At the r²SCAN level, hexagonal CdMgO₃Zn [P6₃mc] shows a lattice parameter a of 3.334 angstrom and a lattice constant c of 16.47 angstrom.
According to GGA-PBEsol, trigonal As₂Hf₆Mn [P31m] has a lattice parameter a of 7.373 angstrom and a lattice constant c of 3.500 angstrom.